With r2SCAN+D3(BJ)-ATM, we obtain for the Cu_i⁰ defect in BaPtBiO6 in P312 (cell size N_atoms = 27) a density of states within about 0.4 eV of the Fermi level of 0.252 states/eV per atom.

With r2SCAN, we obtain for the Cu2HgGeS2Se2 (110) surface in Fmm2 (5.6 Å slab) a surface energy of 0.4 J/m2.

With HSE06, we obtain for the Cr (001) surface in Pm-3n (8.4 Å slab) a work function of 5.0 eV. When Cr (bcc, Im-3m) is measured, the work function is 4.6 eV.

With PBEsol, we obtain for ordered In0.75Ga0.25Te in Pmmm a lattice constant a of 4.309 Å, a lattice constant b of 6.083 Å and a lattice constant c of 8.592 Å.

With r2SCAN+rVV10, we obtain for the S_Br defect (next to 2 Mg and 1 Ni) in Mg2NiBr6 in C2/m (on 1 of 18 sublattice sites) a net spin moment of the cell of 5 μB and a largest spin moment on one atom of 1.548 μB.

Calculations on the In_Sb defect in filled skutterudite SrRu4Sb12 (on 1 of 24 sublattice sites) with r2SCAN (remark: doubtful: a label or description may not fit the structure that was computed) yield a mean distance from the doped site to its 4 nearest neighbours of 2.942 Å.

Calculations on the Pb_Zr defect in Zr3O in R-3c (on 1 of 24 sublattice sites) with r2SCAN yield a density of states within about 0.4 eV of the Fermi level of 0.576 states/eV per atom.

With HSEsol, we obtain for CaLa2SbN in P4/mmm a density of states within about 0.4 eV of the Fermi level of 0.520 states/eV per atom.

With r2SCAN+SOC, we obtain for the Ga3PAs2 (110) surface in Cmc2_1 (11.6 Å slab) an ionization potential of 5.3 eV.

With TASK, we obtain for the K3WS4 (001) surface in I-43m (19.0 Å slab) (remark: doubtful) a density of states within about 0.2 eV of the Fermi level of 0.981 states/eV per atom.

With vdW-DF3-opt2, we obtain for the Hg_Au defect (site 1 of 4) in Mg2Au9Zn in P4/mmm (on 1 of 18 sublattice sites) (remark: doubtful: it includes the strain energy of another functional's geometry) a substitution energy of 0.5 eV.

Calculations on Hf substituting for Cd in CdCN2 in R-3m (1 in 8) with optB86b-vdW (remark: doubtful: it includes the strain energy of another functional's geometry) yield a substitution energy of -1.8 eV.

With r2SCAN, we obtain for the (10-10) surface of Ca6PdBi2 in P-62m (14.5 Å film) a mean distance to the nearest neighbour of 3.151 Å, a distance between the film's outermost nuclei of 12.80 Å and a shortest distance between two atoms of 3.007 Å.

Calculations on the (11-20) surface of Ti2Co2NiSi4 in P-3m1 (3.8 Å film) with PBEsol yield a work function of 4.2 eV.

With r2SCAN, we obtain for the TiVCrMn (110) surface in P4mm (10.2 Å slab) (remark: doubtful: the cells may be in different spin or electronic states, so their differences needn't come from the stated change) a density of states within about 0.2 eV of the Fermi level of 1.216 states/eV per atom.

Calculations on the Bi_Se defect (next to 1 Pt and 2 Sn) in Sn2PtSe6 in C2/m (on 1 of 18 sublattice sites) with mBJ yield a computed widest gap near the Fermi level of 0.269 eV and a computed gap between filled and empty levels of 0.000 eV.

Calculations on the Fe_Au defect in Sr2CoAuN in P4/mmm (on 1 of 6 sublattice sites) with r2SCAN (remark: doubtful) yield a lattice constant a of 5.401 Å, a lattice constant c of 3.579 Å, a mean distance from the doped site to its 14 nearest neighbours of 3.454 Å and a change in volume per atom of 1.671 %.

With PET-OMat-S (machine-learned potential), we obtain for Mo4Mn5CrFe2 in C2/m a bulk modulus of 232 GPa.

With r2SCAN, we obtain for the ordered In0.5Ga0.5As0.5Sb0.5 (110) surface in P222_1 (13.0 Å slab) an ionization potential of 4.9 eV.

Calculations on CaScHf2N4 in Imma with r2SCAN+D3(BJ)-ATM yield a formation energy of -2.0 eV/atom.

Calculations on Ga substituting for Hg in HgWO4 in C2/c (1 in 4) with PBEsol yield a substitution energy of -1.4 eV.

With PET-OMat-S (machine-learned potential), we obtain for the Ca_As⁰ defect in CaYNi2As2 in P6_3/mmc (36-atom supercell, referenced to the pure elements) a formation energy of 3.9 eV.

With HLE16, we obtain for a (001)-cut slab of CaSn2Te3 (thickness ≈ 13 Å, indexed as {110} in the underlying cubic cell, S substituted for the outermost Te) an electron affinity of 4.7 eV.

Calculations on Ge2Si3 in C2/c with LDA (remark: doubtful: it includes the strain energy of another functional's geometry) yield a formation energy of 0.0 eV/atom.

Calculations on CsScS2 in R-3m with DSH yield a computed widest gap near the Fermi level of 3.326 eV and a computed gap between filled and empty levels of 3.326 eV.

Calculations on the Fe_Mo defect in WMo2Cr in P4/mmm (on 1 of 16 sublattice sites) with r2SCAN yield a lattice constant a of 3.088 Å and a lattice constant c of 6.160 Å.

Calculations on the Sc_Au defect in Au (on 1 of 27 sublattice sites) with AM05 (remark: doubtful: it includes the strain energy of another functional's geometry) yield a substitution energy of -2.3 eV.

With r2SCAN+SOC, we obtain for rhombohedral MoB2 a density of states within about 0.4 eV of the Fermi level of 0.281 states/eV per atom.

Calculations on Co substituting for Ag in Ag4SSe in P4mm (1 in 16) with r2SCAN yield a net spin moment of the cell of 2 μB and a largest spin moment on one atom of 1.881 μB.

Calculations on Sc3NiGa3Ge2 in P-62m with PBEsol yield a volume of 16 Å³/atom.

With r2SCAN+rVV10, we obtain for V substituting for Mn in TiNbMnRu in P4mm (1 in 8) a substitution energy of 0.4 eV.

With r2SCAN, we obtain for the v_Al⁰ defect in Zr4AlGe7 in C2 (cell size N_atoms = 48) a density of states within about 0.4 eV of the Fermi level of 0.279 states/eV per atom.